Calculated properties

Task: estimate the rev-vdW-DF2//r²SCAN+rVV10 result for CF2/a-HfO2, clean amorphous surface (coverage 0.84 per nm², reacted: split into CF (on Hf and O) and F (on Hf), 1 C-F bond opened) (remark: not checked against measurements; one small patch, and a learned potential made the glass; other products may be lower).
Answer: reactive chemisorption energy, gas-phase reference (negative = exothermic) -3.70 eV

Q: What does HISS give for an O vacancy near the interface of amorphous Al2O3 on bixbyite In2O3(001) (3.0 Å deep in the a-Al2O3 layer measured from interface 1, bonded to 3 Al) (remark: one site in one model; a metastable level in HSE06; the same calculation in HSE06 missed its lab check)?
A: The (+1/0) charge-transition level measured from the valence-band top of bixbyite In2O3 is 3.44 eV.

Task: estimate the r²SCAN result for the Si-O pair (Si on Al's site and interstitial O) in RuAl (Pm-3m) (CsCl type structure, 108-site supercell) (remark: not checked against measurements).
Answer: maximum binding energy among the configurations examined (attraction positive) 0.001 eV

Q: What does ωB97X-D3(BJ) give for gaseous Mn(EtCp)(OH)⁺ (quintet, cation of: (ethylcyclopentadienyl)(hydroxo)manganese)?
A: The Hirshfeld charge on Mn is 0.54 e, the Hirshfeld charge of the ethylcyclopentadienyl group is 0.61 e, the total Hirshfeld charge on the hydroxido ligand is -0.16 e, the Hirshfeld Nα − Nβ for the Mn atom is 4.04, the Hirshfeld spin population on the ethylcyclopentadienyl ligand is -0.22 and the Hirshfeld fragment spin population ρ_spin of the hydroxo ligand is 0.18.

Q: What does HSE06 give for O on C's site with added H near the interface of nitrided SiO2 on the polar faces of 4H-SiC (0.9 Å inside 4H-SiC at interface 1 with nitrided SiO2 (Si face, (0001))) (remark: one site in one model)?
A: The total spin moment in charge state +3 is 0.00 Bohr magnetons.

Task: estimate the optB88-vdW//rev-vdW-DF2 result for the reaction Rh(MeCp)(chd)* → Rh(MeCp)* + chd* on Rh(111) precovered with 10.2 H per nm² (1.57 nm² cell, chd: 1,3-cyclohexadiene) (remark: the same calculation in rev-vdW-DF2 missed its lab check on clean surfaces' barriers; the saddle is mainly another motion than the bond's breaking).
Answer: activation energy from the adsorbed reactant 1.33 eV

Task: estimate the r²SCAN+rVV10 result for t-PbZr0.5Ti0.5O3(001) (space group P4mm) between Ir-terminated IrAl(001) electrodes in short circuit (16 cation planes thick, ending in (Zr,Ti)O2 below and PbO above, ordered alloy, CsCl-type IrAl strained to fit the film, abrupt single-domain model, polarized away from the top interface, planes counted from the interface that the polarization points away from) (remark: not checked against measurements; the electrode is strained by up to 5.7%).
Answer: cation–anion polar displacement along the film normal in cation plane 13 0.40 Å, cation–anion polar displacement along the film normal in cation plane 14 0.30 Å, cation–anion polar displacement along the film normal in cation plane 15 0.37 Å and cation–anion polar displacement along the film normal in cation plane 16 0.31 Å

Q: What does HSE06 on r²SCAN+rVV10 geometries give for orthorhombic Pca2₁ ZrO2 ((101) film at +2% in-plane biaxial strain, single-domain switching, cross-plane oxygen motion through Pbcm) (remark: not checked against measurements)?
A: The polarization reversal barrier is 196.8 meV per formula unit.

Q: What does HSE06 on r²SCAN geometries give for a Ga atom (bonded to 4 O; 3.66 Å from the defect) at an O vacancy (charge 0; the missing O was bonded to 2 Ga and 1 Zn; nearest metals Ga at 1.6 Å, Ga at 1.9 Å, Zn at 2.6 Å, Ga at 3.0 Å and Ga at 3.1 Å) in amorphous indium gallium zinc oxide with an atomic ratio of In:Ga:Zn = 1:2:1 (remark: such values missed their lab check; a learned potential made the glass)?
A: The NQCC C_Q for Ga-71 is -20.1 MHz.

Q: What does transition-state theory on HSE06//r²SCAN+rVV10 give for a single Si adatom on diamond(111), with one H on each top C atom (remark: the same calculation in r2SCAN+rVV10 missed its lab check on barriers; the prefactor is assumed, and may be tenfold off; only a scale, as the barrier is under 3 kT)?
A: The single-path hopping rate in the most favorable direction at 25 °C is 4.9e+11 s⁻¹, the single-path hopping rate in the most favorable direction at 100 °C is 1e+12 s⁻¹, the single-path hopping rate in the most favorable direction at 250 °C is 2.6e+12 s⁻¹ and the single-path hopping rate in the most favorable direction at 400 °C is 4.6e+12 s⁻¹.

Task: estimate the RPBE//rev-vdW-DF2 result for the reaction CH2NH2* → CHNH2* + H* on Al-terminated Ni2Al3(10-11) (remark: not checked against measurements).
Answer: reaction energy E_rxn, non-interacting separate adsorbates 0.41 eV

Q: What does r²SCAN give for Fe migration by the vacancy mechanism in HfN (Fm-3m) (on N's site, paired with a vacancy of N)?
A: The net atomic charge of Fe from Bader analysis, lowest-energy state is -2.01 e, the magnetic moment of Fe in the lowest-energy state is 0 Bohr magnetons, the relaxation volume Ω_rel of the lowest-energy state is 10.5 Å^3 and the shortest Fe-Hf distance in the lowest-energy state is 2.31 Å.

Q: What does LC-ωPBE-D3(BJ)/SMD//B3LYP-D4 give for the combined attack of HF and H3O⁺ on a ScF2(H2O)-NHSc(OH)2(H2O) cluster representing ScN with Sc–N bond rupture in aqueous medium (pathway with the new ligand coordinating to the metal first, 3 additional explicit waters, preformed etchant complex at 1 mol/L) (remark: this method missed its lab check; the change with temperature is unreliable; the metal has fewer neighbors than in many solids, so may react far more easily than its film; the metal may hold too few waters; ωB97M-V's barriers on metals are below measured ones; forms with a further bridge, which can be much lower, were left out)?
A: The log10(k_Eyring/s⁻¹) per bond at 80 °C with 1 mol/L pre-associated etchant is 4.7.

Q: What does HSE06 on r²SCAN geometries give for an O atom (bonded to 1 In, 1 Ga and 1 Zn; 2.76 Å from the defect) at an O vacancy holding one H (charge -1; as H on metal; the missing O was bonded to 1 In and 2 Zn; nearest metals Zn at 1.2 Å, In at 1.8 Å, Zn at 2.0 Å, Zn at 3.2 Å and Zn at 3.3 Å) in amorphous indium gallium zinc oxide with an atomic ratio of In:Ga:Zn = 2:1:3 (remark: such values missed their lab check; a learned potential made the glass; it may ionize in a larger cell; metals trap two of the electrons, and in HSE06 such forms are almost never as stable as charge +1)?
A: The electric quadrupole coupling constant C_Q of the O-17 nucleus is 4.69 MHz.

Task: estimate the harmonic transition-state theory on rev-vdW-DF2 result for CoH(PF3)4* → CoH(PF3)3* + PF3* on N(CH3)2-precovered (2.6 nm⁻²) Co/Si-terminated CoSi(100) (lateral cell area: 1.56 nm²) (remark: this method missed its lab check on clean surfaces' barriers; only an estimate, as no saddle converged; may be too fast, as any rise to the separated fragments isn't counted).
Answer: log₁₀ of the reaction probability per gas-surface collision at 300 °C, without blocking by the layer -10.5

Task: estimate the r²SCAN result for interstitial hydrogen near the interface between amorphous Al2O3 and the underlying amorphous Si3N4 (site in a-Si3N4 at 2.3 Å from interface no. 2, bound to 1 N in the +1 state and to 1 Al plus 1 Si in the -1 state) (remark: one site in one model; shallow levels aren't counted; its depth differs with its charge).
Answer: stable defect charge at EF − EV = 0, with EV that of a-Si3N4 1 e and q(EF = E_CBM), a-Si3N4 -1 e

Task: estimate the r²SCAN result for an O atom (bonded to 2 Ga and 1 Zn; 3.07 Å from the defect) at interstitial H (charge -1; as H on metal; nearest metals Zn at 1.6 Å, Ga at 1.8 Å, Zn at 2.4 Å, Ga at 3.0 Å and Zn at 3.1 Å) in amorphous oxide of Ga and Zn in the atomic ratio 1:1 (remark: not checked against measurements; a learned potential made the glass; usually not the lowest form at this charge; without the cell's charged background, about 0.2 eV higher per unit of positive charge; with the core hole its sign may differ).
Answer: initial-state O 1s core-level binding energy shift relative to the O average in the defect-free film -0.60 eV and O 1s binding energy shift in the initial-state approximation, relative to the same atom without the defect -0.14 eV

Q: What does HSE06 on r²SCAN geometries give for heavily doped AlAs (F-43m) with 1.56% substitution of As by Te ([Te] = 3.4×10²⁰ cm⁻³) (regularly spaced neutral dopants, constrained to the pristine r2SCAN cell, no SO coupling) (remark: not checked against measurements)?
A: The rigid-band EF − E_CBM of the pure host at equal electron concentration is 0.224 eV and the rigid-band DOS at EF of the host at the same n-type carrier concentration is 2.5e+21 per eV per cm³.

Q: What does transition-state theory with Eckart tunneling on ωB97M-V//ωB97X-D3(BJ) give for the gas-phase abstraction reaction of NbF5 with GeH3 to give NbF4 and GeH3F (remark: not checked against measurements)?
A: The high-pressure-limit log₁₀(reaction efficiency per collision) at 100 °C is -6.5, the high-pressure-limit log₁₀(reaction efficiency per collision) at 200 °C is -6.0, the high-pressure-limit log₁₀(reaction efficiency per collision) at 300 °C is -5.6 and the high-pressure-limit log₁₀(reaction efficiency per collision) at 400 °C is -5.4.

Task: estimate the LAK with a full core hole on r²SCAN geometries result for an O atom (neighbours Ga at 1.81 Å (which has 4 O), Ga at 1.94 Å (5 O), In at 2.29 Å (6 O), In at 2.29 Å (6 O)) in amorphous InGaZnO4 (cooled at 3 K/ps) (defect-free, quenched sample 8, 1 eV broadening, energy scale calibrated to ZnO's measured peak) (remark: not checked against measurements; a learned potential made the glass).
Answer: O K-edge absorption cross section at the 1st of 2 peaks 0.81 Mb and O K-edge absorption cross section at the 2nd of 2 peaks 0.97 Mb

Q: What does rev-vdW-DF2 give for the reaction H2* → 2 H* on Al-terminated θ-CuAl2(001) precovered with 21.9 H per nm² (lateral cell area: 1.46 nm²) (remark: this method missed its lab check on clean surfaces' barriers; the surface itself rearranges; the layer rearranges into a higher form than its reference, and a lower one may exist)?
A: The reverse activation barrier from the separately adsorbed products is 0.76 eV, the energy of the activated complex relative to the reactant in the gas phase is 1.34 eV and the TS energy shift, covered minus clean surface, gas-referenced is 0.76 eV.

Task: estimate the r²SCAN+rVV10 result for a surface O atom (bonded to H and Zn, and to Sn of the adsorbate; donating an H bond to O; 0.6 Å above the adsorbate-free surface's top heavy atom) beside the adsorbed product of the step O-SnMe(NMe2)2* + H2O → O-SnMe(NMe2)(OH)* + HNMe2 (earlier: SnMe(NMe2)3 binds at O-H and loses NMe2 as HNMe2) on hydroxylated (0001) surface of wurtzite ZnO with 5.6 bridging OH groups per nm² (adsorbed at a surface density of 0.92 × 10¹⁴ per cm²) (remark: the slab has an unscreened polarization field; the product may have lower forms).
Answer: bonded O–H distance 0.98 Å, bonded O–Zn distance 2.04 Å, r(O_surf–Sn_ads) 2.13 Å and d(H···O) of the donated H-bond 1.94 Å

Q: What does r²SCAN give for brittle cleavage along a (100) sheet of Zn solutes occupying Mo lattice sites in molybdenum (Mo) (Im-3m) (2.52 Zn atoms/nm² (1 per 4 primitive surface cells), charge-neutral supercell, cleaved between atomic layers 1.58 Å apart) (remark: not checked against measurements; r2SCAN probably overstates the clean faces' magnetism)?
A: The change in the work of rigid separation from the pure host value, per zinc atom is -2.22 eV, the maximum traction under rigid separation is 39.2 GPa and the relative change in peak traction with respect to the pure crystal is -8.5 %.

Q: What does optB88-vdW//rev-vdW-DF2 give for MoO2Cl2(a) → MoOCl2(a) + O(a) on Si-terminated Mo3Si(110) predosed to a coverage of 14.8 H atoms/nm² (lateral cell area: 1.35 nm²) (remark: the same calculation in rev-vdW-DF2 missed its lab check on clean surfaces' barriers; the layer rearranges into a higher form than its reference, and a lower one may exist; a lower path, on which other bonds change too, may exist)?
A: The energy of the activated complex relative to the reactant in the gas phase is -1.30 eV and the TS energy shift, covered minus clean surface, gas-referenced is 0.95 eV.

Task: estimate the ωB97M-V//ωB97X-D3(BJ) result for gaseous CrO2(OH)(OtBu) (name: (tert-butoxo)(hydroxo)dioxochromium).
Answer: Cr 3d component of the MO hosting the attached electron after geometry relaxation of the anion 64 %, O 2p component of the MO hosting the attached electron after geometry relaxation of the anion 27 %, fraction of the relaxed anion's excess-electron orbital outside the occupied free-atom shells 5 % and rms radius of the added electron's orbital at the anion equilibrium geometry 1.2 Å

Task: estimate the r²SCAN+rVV10//rev-vdW-DF2 result for the dissociation of Nb(CH3)3Cl2* into Nb(CH3)2Cl2* and CH3* on the Si-terminated NbSi2(10-12) slab precovered by CH3 at 6.5 per nm² (lateral cell area: 1.53 nm²) (remark: the same calculation in rev-vdW-DF2 missed its lab check on clean surfaces' barriers; the barrier may be far too high, as the path may not begin at the reactant's lowest pose; the saddle has no imaginary mode on a rigid slab; the surface itself rearranges; the layer rearranges into a higher form than its reference, and a lower one may exist; may include a further rebuilding of the surface).
Answer: energy of the activated complex relative to the reactant in the gas phase 1.05 eV

Q: What does DD-PBE0 on HSE06 geometries give for the point defect W_{i} in alpha-gallium(III) nitride (charge +1, spin 1/2, about Cs symmetry, nucleus: Ga with 4 N at 1.89 to 1.98 Å and 1 W at 2.71 Å, 2.71 Å from the atom with the most spin) (remark: the sign means little, as η is near 1)?
A: The ⁶⁹Ga quadrupole coupling constant is -26.0 MHz.

Task: estimate the RPBE at r²SCAN's lattice result for a nearest-neighbor Cl_{Se}–N_{Se} pair in sphalerite zinc(II) selenide (charge 0, Cs symmetry, local vibrational mode: the 3rd highest of 4, mainly a stretch of Zn-N).
Answer: ω_harm (64-site cell, 1 k-point) 501 1/cm

Task: estimate the r²SCAN result for Rh on Zr's site in HfZrO4 (P-1) (an ordered alloy) (remark: this charge state isn't settled).
Answer: QTAIM charge of the Rh atom with the defect in the +4 charge state 1.97 e

Task: estimate the DD-PBE0 on HSE06 geometries result for F on O's site next to a vacancy of O in HfSiO4 (I41/amd) (charge -2, spin 1/2, about Cs symmetry, nucleus: O with 1 Si at 1.62 Å and 2 Hf at 2.11 to 2.25 Å, 3.91 Å from the atom with the most spin, mean of 2 alike).
Answer: isotropic part of the ¹⁷O hyperfine tensor -10.4 MHz, ¹⁷O anisotropic HFCC A_aniso (A∥ = A_iso + 2A_aniso) -1.45 MHz and local spin population from Voronoi analysis 0.022 electrons

Q: What does r²SCAN on r²SCAN+rVV10 geometries give for a surface Co atom (bonded to 9 Co, and to Cl of the adsorbate; 0.1 Å above the adsorbate-free surface's top heavy atom; one of 4 alike) beside reacted WOCl4 (split into Cl3OW (on Co) and Cl (on Co)) on clean Co(0001) surface (adsorbed at a surface density of 1.19 × 10¹⁴ per cm²) (remark: other products may be lower)?
A: The ground-state q_Bader(Co) is 0.13 e, the Co Bader charge (core-hole state, incl. hole charge) is 0.00 e, the Co local magnetic moment (spin part, ground state) is 1.85 Bohr magnetons, the spin magnetic moment localised on the cobalt site with the core-level vacancy present is 0.53 Bohr magnetons and the highest minus lowest initial-state Co 2p3/2 core-level shift (CLS) among like atoms is 0.06 eV.

Task: estimate the dielectric-dependent range-separated hybrid r²SCAN result for Zr-substitutional Nb in freestanding ML 1T-ZrSe2 (remark: depends on the cell's size; such values missed their lab check).
Answer: acceptor ionization energy (0/−) 1.25 eV, (0/−) thermodynamic transition level below the conduction band edge 0.57 eV and ε(0/-1) vs. vacuum -5.25 eV